First-principles data

Task: estimate the LAK on r2SCAN geometries result for an In atom (with a share of the trapped electrons; neighbours O at 2.22, 2.24 and 2.36 Å; nearest metal Ga at 3.05 Å; 2.69 Å from the defect) at interstitial H (charge -1; as a hydroxyl; nearest metals Zn at 2.5 Å, In at 2.5 Å, In at 2.7 Å, Zn at 2.7 Å and Zn at 2.8 Å) in a-InGaZnO₄ obtained at a quenching rate of 270 K ps⁻¹ (remark: such values missed their lab check, which had only other elements; a learned potential made the glass; the structure isn't a minimum in HSE06; it may ionize in a larger cell; metals trap two of the electrons, and in HSE06 such forms are almost never as stable as charge +1; includes a lasting rearrangement of the glass).
Answer: quadrupole coupling C_Q of ¹¹⁵In -283 MHz and field-gradient asymmetry η 0.40